DFT results

Within HSE06, Ti2VPt (P4/mmm) is found to have a formation energy of -0.6 eV per atom. TiPtO4 (I41md) was studied in rSCAN (remark: doubtful: it includes the strain energy of another functional's geometry), where its formation energy equals -2.0 eV per atom. KYPo2 (P63/mmc) was studied in vdW-DF-C09, where its formation energy equals -1.2 eV per atom. Ba2CaSnSe2S2 (P2/m, no. 10) was studied in r2SCAN, where its formation energy equals -1.8 eV per atom.